Q: What does DFT (r2SCAN) give for Sc$_{4}$Ru$_{2}$PtSn [R$\bar{3}$m]?
A: The 3d orbital population per Sc atom (occupied states) is 1.8, the Sc 3d-band center vs. E$_{F}$ (occupied states) is -2.46 eV, the 4d orbital population per Ru atom (occupied states) is 7.5, the Ru 4d-band center vs. E$_{F}$ (occupied states) is -2.16 eV, the 5d orbital population per Pt atom (occupied states) is 8.9 and the Pt 5d-band center vs. E$_{F}$ (occupied states) is -4.21 eV.

Task: estimate the r2SCAN+U result for LiMo$_{3}$O$_{4}$(PO$_{4}$)$_{3}$ [P$\bar{1}$].
Answer: 4d orbital population per Mo atom (occupied states) 3.5, occupied Mo 4d band center relative to the valence band maximum -5.06 eV, 3p orbital population per P atom (occupied states) 1.0, occupied P 3p band center relative to the valence band maximum -6.48 eV, 2p orbital population per O atom (occupied states) 4.9 and occupied O 2p band center relative to the valence band maximum -4.08 eV

Task: estimate the DFT (r2SCAN) result for YZrCo6B4 [Pmmm].
Answer: 2p orbital population per B atom (occupied states) 2.7 and B 2p-band center vs. E$_{F}$ (occupied states) -4.21 eV

Task: estimate the r2SCAN+rVV10 result for TlMgPO4·6H2O [Pmn21].
Answer: 6s orbital population per Tl atom (occupied states) 2.0, occupied Tl 6s band center relative to the valence band maximum -2.52 eV, 6p orbital population per Tl atom (occupied states) 0.5, occupied Tl 6p band center relative to the valence band maximum -2.17 eV, 1s orbital population per H atom (occupied states) 0.4 and occupied H 1s band center relative to the valence band maximum -6.78 eV

Q: What does r2SCAN+U+rVV10 give for Ni(NO$_{3}$)$_{2}$·2H$_{2}$O [P2$_{1}$/c]?
A: The 3d orbital population per Ni atom (occupied states) is 8.2, the occupied Ni 3d band center relative to the valence band maximum is -2.44 eV, the 2p orbital population per N atom (occupied states) is 1.8, the occupied N 2p band center relative to the valence band maximum is -8.12 eV, the 1s orbital population per H atom (occupied states) is 0.4 and the occupied H 1s band center relative to the valence band maximum is -7.22 eV.

Task: estimate the r2SCAN+rVV10 result for TlRaVS$_{4}$ [P2$_{1}$/m].
Answer: 6s orbital population per Tl atom (occupied states) 1.9, occupied Tl 6s band center relative to the valence band maximum -3.66 eV, 6p orbital population per Tl atom (occupied states) 0.9, 3d orbital population per V atom (occupied states) 3.7, occupied V 3d band center relative to the valence band maximum -2.20 eV and 3p orbital population per S atom (occupied states) 4.7

Task: estimate the r2SCAN+U+rVV10 result for TlMoH$_{2}$Br$_{8}$ [P$\bar{1}$].
Answer: 6s orbital population per Tl atom (occupied states) 1.6, occupied Tl 6s band center relative to the valence band maximum -4.72 eV, 6p orbital population per Tl atom (occupied states) 1.1, 4d orbital population per Mo atom (occupied states) 4.6, occupied Mo 4d band center relative to the valence band maximum -3.61 eV and 1s orbital population per H atom (occupied states) 0.6

Q: What does DFT (r2SCAN) give for La$_{8}$RhAl$_{2}$ [Immm]?
A: The 5d orbital population per La atom (occupied states) is 2.3, the La 5d-band center vs. E$_{F}$ (occupied states) is -1.33 eV, the 4f orbital population per La atom (occupied states) is 0.1, the La 4f-band center vs. E$_{F}$ (occupied states) is -1.07 eV, the 4d orbital population per Rh atom (occupied states) is 8.2 and the Rh 4d-band center vs. E$_{F}$ (occupied states) is -2.71 eV.

Task: estimate the DFT (r2SCAN) result for Cs2PbZnO4 [I-4].
Answer: 3d orbital population per Zn atom (occupied states) 9.9, occupied Zn 3d band center relative to the valence band maximum -4.34 eV, 2p orbital population per O atom (occupied states) 5.1 and occupied O 2p band center relative to the valence band maximum -1.59 eV

Task: estimate the DFT (r2SCAN) result for KLi$_{3}$PbO$_{4}$ [P$\bar{1}$].
Answer: 2p orbital population per O atom (occupied states) 5.2 and occupied O 2p band center relative to the valence band maximum -1.22 eV

Task: estimate the DFT (r2SCAN) result for Mn6Zn2CN [P4/mmm].
Answer: 3d orbital population per Mn atom (occupied states) 5.6, Mn 3d-band center vs. E$_{F}$ (occupied states) -3.03 eV, 3d orbital population per Zn atom (occupied states) 10, Zn 3d-band center vs. E$_{F}$ (occupied states) -7.39 eV, 2p orbital population per C atom (occupied states) 3.7 and C 2p-band center vs. E$_{F}$ (occupied states) -4.90 eV

Task: estimate the DFT (r2SCAN) result for NbNiCu [P$\bar{6}$m2].
Answer: 4d orbital population per Nb atom (occupied states) 4.5, Nb 4d-band center vs. E$_{F}$ (occupied states) -2.41 eV, 3d orbital population per Ni atom (occupied states) 8.8, Ni 3d-band center vs. E$_{F}$ (occupied states) -1.77 eV, 3d orbital population per Cu atom (occupied states) 9.6 and Cu 3d-band center vs. E$_{F}$ (occupied states) -3.28 eV

Task: estimate the DFT (r2SCAN) result for V2FeGe [Ama2].
Answer: 3d orbital population per V atom (occupied states) 4.0, V 3d-band center vs. E$_{F}$ (occupied states) -1.98 eV, 3d orbital population per Fe atom (occupied states) 6.8, Fe 3d-band center vs. E$_{F}$ (occupied states) -2.70 eV, 4s orbital population per Ge atom (occupied states) 1.4 and Ge 4s-band center vs. E$_{F}$ (occupied states) -10.08 eV

Q: What does r2SCAN+rVV10 give for Bi2GeS4 [Pnma]?
A: The 6s orbital population per Bi atom (occupied states) is 2.0, the occupied Bi 6s band center relative to the valence band maximum is -10.16 eV, the 6p orbital population per Bi atom (occupied states) is 2.2, the 4s orbital population per Ge atom (occupied states) is 1.9, the occupied Ge 4s band center relative to the valence band maximum is -6.31 eV and the 4p orbital population per Ge atom (occupied states) is 1.8.

Q: What does r2SCAN+rVV10 give for SrLa4Se5 [C2/m]?
A: The 5d orbital population per La atom (occupied states) is 2.1, the 4f orbital population per La atom (occupied states) is 0.2, the La 4f-band center vs. E$_{F}$ (occupied states) is -2.42 eV, the 4p orbital population per Se atom (occupied states) is 4.6 and the Se 4p-band center vs. E$_{F}$ (occupied states) is -4.37 eV.

Q: What does DFT (r2SCAN) give for Sc$_{12}$Cu$_{6}$Sn [Im$\bar{3}$]?
A: The 5p orbital population per Sn atom (occupied states) is 3.7 and the Sn 5p-band center vs. E$_{F}$ (occupied states) is -2.81 eV.

Q: What does DFT (r2SCAN) give for LiAcVN3 [Cmcm]?
A: The 2p orbital population per N atom (occupied states) is 4.0 and the occupied N 2p band center relative to the valence band maximum is -2.73 eV.

Task: estimate the DFT (r2SCAN) result for ScAu$_{2}$Sn [Cmcm].
Answer: 5p orbital population per Sn atom (occupied states) 3.0 and Sn 5p-band center vs. E$_{F}$ (occupied states) -3.52 eV

Q: What does r2SCAN+U give for BaCo(CO$_{3}$)F$_{2}$ [P6$_{3}$]?
A: The 2p orbital population per O atom (occupied states) is 4.9, the occupied O 2p band center relative to the valence band maximum is -3.90 eV, the 2p orbital population per F atom (occupied states) is 5.8 and the occupied F 2p band center relative to the valence band maximum is -3.03 eV.

Task: estimate the DFT (r2SCAN) result for Pd$_{6}$Au$_{3}$Te [P2$_{1}$/m].
Answer: 5p orbital population per Te atom (occupied states) 3.8 and Te 5p-band center vs. E$_{F}$ (occupied states) -5.17 eV

Q: What does DFT (r2SCAN) give for Bi$_{2}$MgO$_{5}$ [Cmcm]?
A: The 6s orbital population per Bi atom (occupied states) is 1.4, the Bi 6s-band center vs. E$_{F}$ (occupied states) is -9.18 eV, the 6p orbital population per Bi atom (occupied states) is 1.2, the Bi 6p-band center vs. E$_{F}$ (occupied states) is -5.01 eV, the 2p orbital population per O atom (occupied states) is 5.0 and the O 2p-band center vs. E$_{F}$ (occupied states) is -3.52 eV.

Q: What does r2SCAN+rVV10 give for Ge$_{3}$SCl$_{4}$ [Cc]?
A: The 4s orbital population per Ge atom (occupied states) is 1.9, the occupied Ge 4s band center relative to the valence band maximum is -5.73 eV, the 4p orbital population per Ge atom (occupied states) is 1.7, the 3p orbital population per S atom (occupied states) is 4.5, the occupied S 3p band center relative to the valence band maximum is -2.23 eV and the 3p orbital population per Cl atom (occupied states) is 5.3.

Task: estimate the r2SCAN+rVV10 result for RbTl$_{2}$PaTe$_{4}$ [P2/m].
Answer: 4p orbital population per Rb atom (occupied states) 6.0, occupied Rb 4p band center relative to the valence band maximum -11.08 eV, 6s orbital population per Tl atom (occupied states) 1.9, occupied Tl 6s band center relative to the valence band maximum -5.14 eV, 6p orbital population per Tl atom (occupied states) 1.1 and 6d orbital population per Pa atom (occupied states) 2.9

Q: What does DFT (r2SCAN) give for ScGa$_{3}$ [P6$_{3}$/mmc]?
A: The 3d orbital population per Sc atom (occupied states) is 2.0, the Sc 3d-band center vs. E$_{F}$ (occupied states) is -2.19 eV, the 4s orbital population per Ga atom (occupied states) is 1.1, the Ga 4s-band center vs. E$_{F}$ (occupied states) is -6.32 eV, the 4p orbital population per Ga atom (occupied states) is 2.1 and the Ga 4p-band center vs. E$_{F}$ (occupied states) is -3.92 eV.

Task: estimate the DFT (r2SCAN) result for Pd2Au2Zn [C2/m].
Answer: 4d orbital population per Pd atom (occupied states) 9.5, Pd 4d-band center vs. E$_{F}$ (occupied states) -2.51 eV, 5d orbital population per Au atom (occupied states) 9.7, Au 5d-band center vs. E$_{F}$ (occupied states) -4.49 eV, 3d orbital population per Zn atom (occupied states) 10 and Zn 3d-band center vs. E$_{F}$ (occupied states) -7.43 eV

Q: What does DFT (r2SCAN) give for La4RuIr2 [C2/m]?
A: The 5d orbital population per Ir atom (occupied states) is 8.0 and the Ir 5d-band center vs. E$_{F}$ (occupied states) is -2.46 eV.

Task: estimate the DFT (r2SCAN) result for CoIrCuGe [F-43m].
Answer: 3d orbital population per Co atom (occupied states) 7.9, Co 3d-band center vs. E$_{F}$ (occupied states) -2.29 eV, 5d orbital population per Ir atom (occupied states) 8.2, Ir 5d-band center vs. E$_{F}$ (occupied states) -3.47 eV, 3d orbital population per Cu atom (occupied states) 9.7 and Cu 3d-band center vs. E$_{F}$ (occupied states) -3.19 eV

Q: What does DFT (r2SCAN) give for Zn$_{2}$TaN$_{3}$ [Cmc2$_{1}$]?
A: The 3d orbital population per Zn atom (occupied states) is 10, the occupied Zn 3d band center relative to the valence band maximum is -5.37 eV, the 5d orbital population per Ta atom (occupied states) is 2.8, the occupied Ta 5d band center relative to the valence band maximum is -3.39 eV, the 2p orbital population per N atom (occupied states) is 4.5 and the occupied N 2p band center relative to the valence band maximum is -2.71 eV.

Q: What does DFT (r2SCAN) give for TiPdSb [P$\bar{6}$2m]?
A: The 3d orbital population per Ti atom (occupied states) is 2.9, the Ti 3d-band center vs. E$_{F}$ (occupied states) is -1.72 eV, the 4d orbital population per Pd atom (occupied states) is 9.4, the Pd 4d-band center vs. E$_{F}$ (occupied states) is -3.83 eV, the 5s orbital population per Sb atom (occupied states) is 1.5 and the Sb 5s-band center vs. E$_{F}$ (occupied states) is -10.79 eV.

Q: What does DFT (r2SCAN) give for ScPdSb [P6$_{3}$mc]?
A: The 5p orbital population per Sb atom (occupied states) is 3.9 and the Sb 5p-band center vs. E$_{F}$ (occupied states) is -4.04 eV.

Q: What does r2SCAN+rVV10 give for SrNiC [P4/nmm]?
A: The 3d orbital population per Ni atom (occupied states) is 8.6, the Ni 3d-band center vs. E$_{F}$ (occupied states) is -3.06 eV, the 2p orbital population per C atom (occupied states) is 3.7 and the C 2p-band center vs. E$_{F}$ (occupied states) is -4.12 eV.

Q: What does DFT (r2SCAN) give for rhombohedral Ba₂HfIrO₆ [R-3m]?
A: The 2p orbital population per O atom (occupied states) is 5.0 and the O 2p-band center vs. E$_{F}$ (occupied states) is -3.80 eV.